First-principles data

wurtzite aluminum nitride, oxygen dopant on a nitrogen site, charge 0, spin 1/2, about Cs symmetry, nucleus: Al with 4 N at 1.87 to 1.91 Å, 3.11 Å from the atom with the most spin, mean of 2 alike / hybrid DFT (HSE06) (remark: this charge is never the stable one) / ²⁷Al C$_Q$: 1.99 MHz / asymmetry of the EFG tensor: 0.09 / net spin within the atom's Voronoi cell: 0.011 electrons / spin-up minus spin-down s occupation in the atom's PAW sphere: 0.003 electrons / p-projected spin magnetization within the atom's PAW sphere: 0.003 electrons / integrated d spin density inside the atomic PAW sphere: 0.001 electrons
triclinic IrTe2 (space group P-1), r2SCAN structure, axes a < b < c / r2SCAN+SOC + Boltzmann transport with a constant mean free path (remark: not checked against measurements; without dispersion, so weakly bound layers or chains may lie too far apart) / orbital magnetoresistance with the field perpendicular to the current (three-axis average, field × mean free path = 100 T nm): 2.1 % / orbital magnetoresistance with the field perpendicular to the current (three-axis average, field × mean free path = 1000 T nm): 69 % / orbital LMR at B × MFP = 100 T nm (mean of three axes): 1.1 % / orbital LMR at B × MFP = 1000 T nm (mean of three axes): 24 %
β-Si$_3$N$_4$(0001) with 6.0 OH/nm² and 6.0 NH/nm², reaction O-H* + Hf(NO3)4 → O-Hf(NO3)3* + HNO3, A = 1.50 nm² per cell / r2SCAN+rVV10 (remark: this method missed its lab check on barriers; the slab has a lower form) / transition-state energy relative to the separated reactants: -0.78 eV
gaseous AlF2Br, name: bromodifluoroaluminium / ωB97X-D3(BJ) / zero-point energy: 0.174 eV
gas-phase insertion reaction of SiF$_2$ with SnCl$_4$ giving Sn(SiClF$_2$)Cl$_3$ / transition-state theory with Eckart tunneling on ωB97M-V//ωB97X-D3(BJ) (remark: this method missed its lab check on rates; may be far slower at low pressure) / log10 rate constant (cm3 molecule-1 s-1, 100 °C, high-P limit): -16.7 / log10 rate constant (cm3 molecule-1 s-1, 200 °C, high-P limit): -16.2 / log10 rate constant (cm3 molecule-1 s-1, 300 °C, high-P limit): -15.8 / log10 rate constant (cm3 molecule-1 s-1, 400 °C, high-P limit): -15.5
Zr(OiPr)4 adsorbed on α-cristobalite SiO2(101) with 4.9 single silanols per nm², coverage 0.61 per nm², intact / rev-vdW-DF2//r2SCAN+rVV10 (remark: the same calculation in r2SCAN+rVV10 missed its lab check; counts from the monomer, though the vapour can be largely dimers; at best metastable, as a reacted form is lower in r2SCAN+rVV10) / E$_{slab}$+ads − E$_{slab}$ − E$_{ads}$,free: -1.41 eV
gas-phase reaction AlMe2(NEt2) → AlMe2(NHEt) + C2H4 / transition-state theory on ωB97M(2)//PBE0-D3(BJ) (remark: not checked against measurements) / log10[k∞(200 °C)/s⁻¹]: -19.1 / log10[k∞(300 °C)/s⁻¹]: -13.4 / log10[k∞(400 °C)/s⁻¹]: -9.3
reduced-density amorphous InGaZnO$_4$ (ρ = 4.75 g cm⁻³), Zn atom (neighbours O at 1.86, 1.88 and 1.91 Å; nearest metal Ga at 3.06 Å; 4.64 Å from the defect) at an O vacancy holding two H (charge +1; as H2; the missing O was bonded to 1 Ga and 2 Zn; nearest metals Ga at 1.8 Å, Zn at 2.6 Å, Zn at 2.8 Å, In at 3.1 Å and Ga at 3.7 Å) / LAK on r2SCAN geometries (remark: a learned potential made the glass; the structure isn't a minimum in HSE06; this form is never the stable one in HSE06) / s-like net spin within the atom's PAW radius: 0.004 electrons / p-projected spin density integrated over the atomic PAW sphere: 0.003 electrons / on-site d spin population (PAW sphere): 0.001 electrons
gas-phase dissociative electron attachment e⁻ + ZrCl(OEt) → ZrCl⁻ + OEt / B2GP-PLYP-D3(BJ)//ωB97X-D3(BJ) (remark: not checked against measurements; a ground state's spin is unsure; spin-contaminated; a structure keeps a stray imaginary mode) / 0 K thermochemical threshold energy: 4.32 eV
wurtzite GaN containing 50 at.% scandium relative to total cations, (0001) film, -1% biaxial strain, one Ga$_{24}$Sc$_{24}$N$_{48}$ SQS, lowest-barrier unconstrained switching path found, 48 f.u. / DFT (LDA) (remark: not checked against measurements) / ΔE$_{sw}$ (switching barrier): 70.2 meV per formula unit
a free-standing (001) film of 5 cation layers cut from α-PbO2-type (Pbcn) SnO2, indexed on a 4.7 × 5.7 × 5.2 Å cell, bare / r2SCAN+rVV10 (remark: not checked against measurements) / vertical distance from cation layer 1 to cation layer 2, counted from the surface and averaged over the upper and lower faces: 2.631 Å / vertical distance from cation layer 2 to cation layer 3, counted from the surface and averaged over the upper and lower faces: 2.651 Å
ScAl7N8 (space group Cm), H on N's site, an ordered alloy, on the 4b site with 3 Al + 1 Sc neighbours at a mean 1.91 Å / hybrid DFT (HSE06) (remark: a charge may not be stable) / FWHM at 300 K of the luminescence from hole capture by a centre of charge +1: 0.74 eV